Calculated properties

formula	system	functional	remark	log10 k_ads→TS (k in s⁻¹) at 300 °C	log10 k_ads→TS (k in s⁻¹) at 400 °C	log10 k_ads→TS (k in s⁻¹) at 500 °C
clean Ge(111)-2x2, adatom model	reaction Si(SiH3)4(g) → Si(SiH3)3* + SiH3* (dissociative adsorption; Si(SiH3)3 goes to the Ge adatom and SiH3 to the Ge rest atom) at an adatom and the nearest rest atom (bare Ge and bare Ge), in-plane supercell area 1.66 nm²	transition-state theory on HSE06-D3(BJ)//r²SCAN+rVV10	r2SCAN+rVV10 missed its lab check on barriers	6.6	7.3	7.9